Computed values

| Formula | System | Method | Remark | Zr 3d5/2 core-electron binding energy (CEBE) from the adsorbate-free substrate's vacuum level on a scale anchored to one measured line [eV] |
|---|---|---|---|---|
| hydroxylated monoclinic ZrO2(-111), with 4.5 bridging OH per nm² | surface Zr atom (bonded to 7 O, and to F of the adsorbate; 0.9 Å below the adsorbate-free surface's top heavy atom) beside reacted XeF2 (split into Xe (with no bond to the surface) and 2 × F (on Zr)), coverage 0.75 per nm² | HSE06 ΔSCF on r²SCAN+rVV10 geometries | its lab check passed, but had no case like this; its calibration, in a metal, may not carry over; other products may be lower; less sure for a transition metal in a compound | 186.48 |